Computed values

Q: What does r²SCAN give for CsCuPu2S4 [#63]?
A: The magnetization is 0.57 T.

Q: What does r²SCAN give for Fe2Rh5Sn [#55]?
A: The DOS at the Fermi level (SOC included) is 0.46 per eV per atom.

Q: What does r²SCAN give for sodium bromite [#14]?
A: The electron m* at 4° relative to the a axis is 0.73 m_0, the m_e* along b is 2.4 m_0 and the electron effective mass at 4° from c* is 6.6 m_0.

Q: What does r²SCAN give for ScZrSnC [#164]?
A: The small-sphere absorption in water over the 400–700 nm range is 15 μm²/μm³ and the small-sphere absorption in water over the 700–1350 nm range is 5.0 μm²/μm³.